CuCoZrSi₂ (No. 119)
functional: r²SCAN
energy of formation: -0.6 eV per atom